Simulation summary

- VCu₃Ru₅ [#44]: HSE03 (remark: doubtful: it includes the strain energy of another functional's geometry) mixing energy relative to VRu₈ and VCu₈ in the I4/mmm structure 54.56 meV/atom